{"formula": "GeSb₂Se₄", "case": "sheet", "xc": "PBE0@PBE", "remark": "doubtful", "electron affinity [eV]": 4.39}
{"formula": "Rh₂Ru₅", "sg": "#12", "case": "(100) face, 8.8 Å film", "xc": "PBEsol", "density of states within about 0.2 eV of the Fermi level [states/eV per atom]": 1.269}
{"formula": "Al8P3As5", "sg": "Pm", "case": "neutral Al-on-As antisite (site 3 of 5), 32-atom cell", "xc": "PBEsol+D3(BJ)", "remark": "doubtful", "net spin moment of the cell [μB]": 0.111, "largest spin moment on one atom [μB]": 0.011}
{"formula": "O₃Ti₂", "sg": "#167", "case": "(0001) face, 4.6 Å film", "xc": "PBEsol+D3(BJ)", "density of states within about 0.2 eV of the Fermi level [states/eV per atom]": 0.609}